rev-vdW-DF2 run on one W atom on a free-standing pristine NbS2 monolayer with the trigonal prismatic 1H structure, at the transition state for passing through finished: deformation energy of the sheet = 5.96 eV
transition-state theory on HSE06-D3(BJ)//r²SCAN+rVV10 run on α-cristobalite SiO2(101) slab with 4.9 single Si–OH groups per square nanometer of surface, reaction O-SiH2(NEt2)* + NH2 → O-SiH(NEt2)* + NH3 (hydrogen abstraction by a radical; following O-H* + SiH2(NEt2)2 → O-SiH2(NEt2)* + HNEt2; the grafted Si is bonded to one O of the surface), 1.63 nm² cell (remark: not checked against measurements; depends by tenths of an eV on whether the radical is hydrogen-bonded; depends on whether the radical takes a hydrogen bond) finished: log10 of the rate of crossing the barrier in s⁻¹ (from the gas at 1 Torr, per free site, 200 °C) = 4.6, log10 of the rate of crossing the barrier in s⁻¹ (from the gas at 1 Torr, per free site, 300 °C) = 4.2, log10 of the rate of crossing the barrier in s⁻¹ (from the gas at 1 Torr, per free site, 400 °C) = 3.9, log10 of the rate constant of crossing the barrier in s⁻¹ (from the adsorbed state, 100 °C) = 11.0, log10 of the rate constant of crossing the barrier in s⁻¹ (from the adsorbed state, 200 °C) = 11.2, log10 of the rate constant of crossing the barrier in s⁻¹ (from the adsorbed state, 300 °C) = 11.3
ωB97M(2)//PBE0-D3(BJ) run on gas-phase reaction AsH2(NEtMe) → AsH2 + NEtMe (remark: not checked against measurements) finished: bond dissociation enthalpy at 298 K = 230.7 kJ/mol
RPBE ΔSCF on r²SCAN+rVV10 geometries run on Ru(0001), with a full layer of H in fcc hollows, F atom (in CHF; bonded to C) of reacted CF (turned into CHF (with H from the slab, on Ru)), coverage 0.99 per nm² (remark: its lab check passed, but had no case like this; other products may be lower) finished: core-level F 1s binding energy (from the Fermi level, calibrated to one measured line) = 684.98 eV
PBE0-D3(BJ)/SMD//B3LYP-D4 with no outer waters and a literature proton hydration energy run on ligand exchange [Zr(OH)4(H2O)2] + NO3⁻ + H⁺ → [Zr(NO3)(OH)3(H2O)2] + H2O in water, ligand, in any protonation state: nitrate (remark: not checked against measurements, and ωB97M-V/SMD's mean absolute error on binding constants is 8.1 log units) finished: log10 of the equilibrium constant at 25 °C = 6.3
ωB97M-V//PBE0-D3(BJ) run on gas-phase reaction PtMe2(cod) + NH3 → PtMe(NH2)(cod) + CH4, cod: 1,5-cyclooctadiene (remark: not checked against measurements) finished: reaction enthalpy at 298 K = -13.1 kJ/mol, Gibbs energy of reaction at 298 K and 1 bar = -10 kJ/mol, Gibbs energy of reaction at 500 K and 1 bar = -9 kJ/mol, Gibbs energy of reaction at 700 K and 1 bar = -7 kJ/mol
harmonic transition-state theory on optB88-vdW//rev-vdW-DF2 run on reaction Si(CH3)2(N(C(CH3)(NCH3))(CH3))* → Me-amd* + Si(CH3)2* on Ir(111), Me-amd: N,N'-dimethylacetamidinate (remark: the same calculation in rev-vdW-DF2 missed its lab check on barriers) finished: log10 of the forward rate constant in s⁻¹ (200 °C) = 10.0, log10 of the forward rate constant in s⁻¹ (300 °C) = 10.6, log10 of the forward rate constant in s⁻¹ (400 °C) = 11.0, log10 of the backward rate constant in s⁻¹ (300 °C, per site at unit coverages) = 5.0
DFT-PBEsol run on polar orthorhombic (Pca21) Hf0.5Zr0.5O2 with La on 6.25% of the cation sites and compensating vacancies on 1.56% of the O sites, stress-free, one quasi-random Hf15Zr15La2O63 cell, uniform polarization reversal with the polar and spacer layers swapping roles (remark: the same calculation in r2SCAN+rVV10 missed its lab check; real films switch at far lower fields) finished: intrinsic coercive field from the path's steepest slope (forward) = 10.3 MV/cm, intrinsic coercive field from the path's steepest slope (backward) = 4.7 MV/cm
HISS run on substitutional N at the O site in amorphous In2O3, at an O site originally bonded to In at 2.06 Å, In at 2.13 Å, In at 2.21 Å, In at 2.44 Å, Fermi level at the conduction band minimum, against ½N2 and ½O2 (remark: a learned potential made the glass; not checked against measurements, and a related check on crystals missed; one site in one model) finished: formation energy (charge +1) = 5.50 eV, formation energy (charge -1) = 4.03 eV
PBE0-D3(BJ)//ωB97X-D3(BJ) run on gas-phase dissociative electron attachment e⁻ + SnH2(NMe3) → SnH(NMe3)⁻ (as loosely held pieces) + H (remark: not checked against measurements) finished: thermochemical threshold energy at 0 K = 2.15 eV
harmonic transition-state theory on r²SCAN+rVV10//rev-vdW-DF2 run on CHCHCHCHCH(ads) → CHCHCHCCH(ads) + H(ads) on NiSi(010) (Ni/Si termination, b < a < c) (remark: the same calculation in rev-vdW-DF2 missed its lab check on barriers; the surface itself rearranges) finished: log10 of the forward rate constant in s⁻¹ (200 °C) = 1.9, log10 of the forward rate constant in s⁻¹ (300 °C) = 4.0, log10 of the forward rate constant in s⁻¹ (400 °C) = 5.5
B2GP-PLYP-D3(BJ)//ωB97X-D3(BJ) run on the gas-phase dissociation HfI → Hf + I (remark: not checked against measurements; includes a large, rough spin-orbit shift; spin-contaminated; an atom's spin-orbit lowering may be too small) finished: bond dissociation energy at 0 K = 3.56 eV
rev-vdW-DF2//r²SCAN+rVV10 run on Ti(NMe2)4 adsorbed on fluorinated monoclinic ZrO2(-111), with 18.0 F per nm², coverage 0.75 per nm², intact (remark: not checked against measurements; the surface is metastable, as it has a lower form; a bond of the surface opens) finished: adsorption energy (negative if bound) = -0.89 eV
HSE06 on r²SCAN geometries run on low-density a-InGaZnO4 (ρ = 5.24 g/cm³), O atom (bonded to 1 In and 2 Ga at 1.81 to 2.10 Å), defect-free, quenched sample 7 (remark: such values missed their lab check; a learned potential made the glass) finished: quadrupole coupling C_Q of ¹⁷O = 4.78 MHz
ωB97M-V//ωB97X-D3(BJ) run on gaseous Sn(O)Me2, name: dimethyloxotin (remark: the ion is at best metastable) finished: change in the cation's energy on relaxing from the neutral's geometry = -0.38 eV
r²SCAN+rVV10 on rescaled rev-vdW-DF2 geometries run on CoAl(110) slab with one Sb atom substituted at the Co site 4.1 Å below its Al/Co-terminated surface (remark: the same calculation in rev-vdW-DF2 missed its lab check on pure metals; the slab may have a lower magnetic state) finished: substitution energy (Sb taken from gaseous SbH3 minus 3/2 H2, Co returned to ferromagnetic solid Co) = 3.49 eV
r²SCAN+rVV10 run on a single Ru adatom on Mo(110) with Zr in a quarter of its top layer (remark: this method missed its lab check on metal adatoms; the added element's arrangement is assumed) finished: adsorption energy from the free atom (negative if bound) = -6.309 eV
ωB97M-V//r²SCAN+rVV10 run on amorphous HfO2 with 6.7 OH/nm², reaction O-H* + HfCp(NMe2)3 → O-Hf(C5H5)(NMe2)2* + HNMe2 (HfCp(NMe2)3 = (cyclopentadienyl)tris(dimethylamido)hafnium) at a full inhibitor layer of acetic acid (bound by AcOH + OH* → C2H3O2* + H2O; 6.7 per nm²), less one molecule per cell,, 1.19 nm² cell (remark: not checked against measurements; a surface atom is drawn up, over an unknown barrier; one patch of a glass that a learned potential made; other bonds change too) finished: reaction energy (from the separated reactants to the adsorbed products) = -0.91 eV
transition-state theory on r²SCAN+rVV10 run on clean tungsten (110) surface, reaction HfCp(NMe2)3 → C11H22HfN3* + H* (by C-H scission; HfCp(NMe2)3 = (cyclopentadienyl)tris(dimethylamido)hafnium) at a full inhibitor layer of ethanol (bound by EtOH → C2H5O* + ½ H2; 6.7 per nm²), 1.48 nm² cell, gas at 10 Pa (remark: not checked against measurements; an unconfirmed saddle; with estimated vibrations) finished: Arrhenius activation energy of the reaction from the adsorbed state (250 °C) = 2.30 eV, log10 of the prefactor of the reaction from the adsorbed state in s⁻¹ (250 °C) = 8.2, log10 of the rate constant of the reaction from the adsorbed state in s⁻¹ (250 °C) = -14.0, log10 of the reaction probability per collision (250 °C) = -26.8
HSE06 on r²SCAN geometries run on amorphous 3:1:2 indium-gallium-zinc oxide, O atom (bonded to 1 In and 3 Zn; 3.10 Å from the defect) at an O vacancy (charge +2; the missing O was bonded to 1 In, 1 Ga and 2 Zn; nearest metals Ga at 1.9 Å, In at 2.4 Å, Zn at 2.4 Å, Zn at 2.9 Å and Zn at 3.0 Å) (remark: such values missed their lab check; a learned potential made the glass; includes a lasting rearrangement of the glass) finished: quadrupole coupling C_Q of ¹⁷O = -3.60 MHz
rev-vdW-DF2 run on H loss from cyclo[CCCH2CH2CHCHCH2CH]* to the surface, giving cyclo[CCCH2CHCHCHCH2CH]* + H*, on Rh(211) (remark: this method missed its lab check) finished: activation barrier from the adsorbed reactant = 0.66 eV
ωB97M-V/SMD//B3LYP-D4 with no outer waters run on [Ni(H2O)6]²⁺ + C8H4O4²⁻ = [Ni(C8H4O4)(H2O)5] + H2O (aqueous), ligand, in any protonation state: phthalate (remark: this method missed its lab check; the method's mean absolute error on like measurements is 8.1 log units) finished: log10 of the binding constant at 25 °C = 12.4, standard Gibbs energy of reaction at 25 °C = -70.9 kJ/mol
r²SCAN+rVV10 run on rock salt ZnO with Cd on 4.17% of the cation sites, stress-free, one quasi-random Zn46Cd2O48 cell (remark: not checked against measurements) finished: lattice constant a = 4.275 Å
DFT-PBEsol run on wurtzite-structure AlN containing 8.33 at.% calcium and 8.33 at.% hafnium relative to total cations, (0001) film at -1% biaxial strain, one quasi-random Al40Ca4Hf4N48 cell (remark: the same calculation in r2SCAN+rVV10 missed its lab check) finished: electromechanical coupling kt² = 7.8 %
PBE0-D3(BJ)//ωB97X-D3(BJ) run on gaseous 4-MeOC6H4NH2, name: 4-methoxyaniline (remark: not checked against measurements; the ion is at best metastable) finished: adiabatic electron affinity (the anion is in loosely held pieces) = -0.57 eV, anion vertical detachment energy (the anion is in loosely held pieces) = 2.32 eV
PW6B95-D3(BJ)//ωB97X-D3(BJ) run on reactant complex of the gas-phase oxidative addition Rh(C2H4)Cp + NH3 → RhH(C2H4)(NH2)Cp, singlet (remark: not checked against measurements) finished: enthalpy at 298 K relative to the separated reactants = -100.2 kJ/mol
DFT (r2SCAN) run on TiAl (space group P4/mmm, no. 123), freestanding (110) thin film (t = 0.7 nm), indices of the four-atom cell, 5 atomic layers, both faces Al-terminated, 300 K, current along [001] (remark: not checked against measurements; magnetic here, unlike the bulk, perhaps spuriously; functionals differ widely on its moments) finished: ballistic conductance per width = 4.43 G₀/nm, ballistic conductance per cross-sectional area = 0.488 ×10¹⁵ S/m², ratio to the bulk's ballistic conductance per area = 0.686, ratio to the bulk's conductivity (at the same constant relaxation time) = 0.572, share of the ballistic conductance in the majority spin channel = 45 %
DFT (r2SCAN) run on interstitial oxygen at the coincidence boundary between CoAl(110) and the Si-terminated (111) surface of 3C-SiC, one solute atom per 0.90 nm², matched at 8:11 surface cells, rotated by 12.4°, SiC strained by 3.1% and -3.3% (remark: not checked against measurements; an idealized interface, with no sites tried inside the SiC; may not be fully relaxed; the host has moments that may be an artifact; the interface was relaxed in a higher electronic state) finished: segregation energy from an interstitial site in bulk CoAl (negative if bound) (most stable site) = -4.03 eV
r²SCAN-D4//ωB97X-D3(BJ) run on the gas-phase dissociative ionization e⁻ + HfCpF3 → HfCpF2 + F⁺ + 2 e⁻ (remark: not checked against measurements) finished: thermochemical threshold energy at 0 K = 24.25 eV
rev-vdW-DF2 run on surface decomposition of CH2NH* to CHNH* + H* on the Si termination of NbSi2(10-12) (remark: this method missed its lab check) finished: activation barrier from the adsorbed reactant = 0.65 eV, energy of the transition state relative to the gas-phase reactant = -1.27 eV
DFT (r2SCAN) run on Al (space group Fm-3m, no. 225), in tension along [221], other stresses relaxed (remark: not checked against measurements) finished: engineering tensile strain at the peak stress = 12.5 %
ωB97M-V//ωB97X-D3(BJ) run on vapor-phase oxidative addition (OA) step Rh(CH2CHCH2)(CO)2 + NH3 → RhH(CH2CHCH2)(NH2)(CO)2 (remark: this method missed its lab check on activation energies) finished: activation enthalpy at 298 K (from separated reactants, singlet path) = 171.2 kJ/mol